Simulation summary

PBEsol run on GaBAl₃N₅ [Cm] finished: effective mass of electrons = 0.38 m0
r²SCAN run on Ga₂AlAs₃ [P31m] finished: effective mass of electrons = 0.09 m0
PBEsol run on Tl₂InN₃O₆ [C2] finished: effective mass of electrons = 0.92 m0
r²SCAN run on Ga₂Al₃As₃Sb₂ [I4̄m2] finished: effective mass of electrons = 0.11 m0
HSE06+D3 run on ScSe2 [P-1], sheet, 3 layers (remark: doubtful) finished: effective mass of electrons = 0.80 m0
MS1 run on SrAgSbSe₃ [P2₁/m] finished: effective mass of electrons = 0.26 m0
HSE06+D3 run on InSiTe₃ [P3̄1m], isolated sheet, 1 layer finished: effective mass of electrons = 0.34 m0
PBEsol run on BaSrSn₄O₆ [Amm2] finished: effective mass of electrons = 0.17 m0
r2SCAN+D3(BJ)-ATM run on GaAl₂AsSb₂ [I4̄m2] finished: effective mass of electrons = 0.11 m0
r²SCAN run on Na₂Li₂ZrSO₃ [Cm] (remark: doubtful) finished: effective mass of electrons = 1.48 m0
LDA run on MgPbS₂ [R3̄m] finished: effective mass of electrons = 0.29 m0
HSE06+D3 run on InRhF₆ [C2/m], isolated sheet, 2 layers finished: effective mass of electrons = 1.14 m0